hexagonal AlV2C (P63/mmc), vacancy-mediated migration of Co, on Al's site, paired with a vacancy of Al; optB86b-vdW on r2SCAN geometries (remark: the same calculation in r2SCAN missed its lab check; diffusion in real samples may be far faster); activation energy of diffusion with equilibrium vacancies, referenced to bulk Al: 3.76 eV
H-covered Si(111), reaction SnCl4(g) + H* → SnCl3* + HCl(g) (exchange with a surface group; the two bonds swap partners) at a surface Si atom, 1.15 nm² cell; transition-state theory on HSE06-D3(BJ)//r2SCAN+rVV10 (remark: not checked against measurements; other bonds change too); log10 of the reaction rate per free site (s⁻¹) from the gas phase at 1 Torr and 400 °C: -7.6; log10 of the reaction rate per free site (s⁻¹) from the gas phase at 1 Torr and 600 °C: -5.3; log10 of the reaction rate per free site (s⁻¹) from the gas phase at 1 Torr and 800 °C: -3.9; log10 of the reaction rate per free site (s⁻¹) from the gas phase at 1 Torr and 1000 °C: -2.8; base-10 log of the elementary-step rate constant, in s⁻¹, from the adsorbed initial state at 400 °C: 0.2; base-10 log of the elementary-step rate constant, in s⁻¹, from the adsorbed initial state at 600 °C: 3.1
cubic diamond (C), Nb at a substitutional site; HSE06; nearest-neighbour Nb–C distance, charge state +1: 1.82 Å; Nb off-site displacement, q = +1: 0.53 Å; nearest-neighbour Nb–C distance, charge state 0: 1.86 Å; Nb off-site displacement, q = 0: 0.10 Å; nearest-neighbour Nb–C distance, charge state -1: 1.88 Å; Nb off-site displacement, q = -1: 0.02 Å
reaction SiHCl3(g) + Si2H6(g) → SiH3SiCl3(g) + SiH4(g); PBE0-D3(BJ)//ωB97X-D3(BJ) (remark: not checked against measurements); ΔHr(T = 298 K): -2.9 kJ mol⁻¹
beta-Ga2O3 (C2/m), N on O's site next to N on O's site, charge -1, spin 1/2, on the O site with 3 Ga at a mean 1.87 Å and the O site with 3 Ga at a mean 1.87 Å, about C2h symmetry, nucleus: Ga with 1 N at 1.90 Å and 5 O at 1.97 to 2.15 Å, 1.9 Å from the atom with the most spin, mean of 2 alike; HSE06 (remark: this charge is never the stable one; the isotropic part lacks core polarization); ⁶⁹Ga isotropic hyperfine coupling: -82.5 MHz; b(⁶⁹Ga) (axial hf term, A∥ = a + 2b): 1.87 MHz
single gas-phase pair of neutral Li and I atoms, lowest electronic state found, the interaction energy over the bare nuclei's repulsion; scalar-relativistic r2SCAN (remark: not checked against measurements); ratio of the interatomic potential to the unscreened nuclear Coulomb repulsion at 1.4 Å: 0.00467; ratio of the interatomic potential to the unscreened nuclear Coulomb repulsion at 1.5 Å: 0.00275; ratio of the interatomic potential to the unscreened nuclear Coulomb repulsion at 1.6 Å: 0.00116; ratio of the interatomic potential to the unscreened nuclear Coulomb repulsion at 1.8 Å: -0.00118; ratio of the interatomic potential to the unscreened nuclear Coulomb repulsion at 2 Å: -0.00264
the aqueous cleavage of the Si-H bond of Si(SiH3)(CH3)(OH)-H (a cluster model of silicon with carbon) by HF, 3 further explicit waters, etchant at 1 mol/L, associative path; r2SCAN-D4/SMD//B3LYP-D4 (remark: this method missed its lab check; in ωB97M-V/SMD it lies below a neighboring minimum, so is no barrier from that side); free energy of TS1 with respect to the isolated reactants at 25 °C (Si–F formation with 2 H transfers): 61.1 kJ mol⁻¹
EtCOOH adsorbed on bare β-Mo2N(001), coverage 0.69 per nm², intact; rev-vdW-DF2 (remark: the surface is metastable, as it has a lower form); shortest bond from adsorbate O to surface Mo: 2.03 Å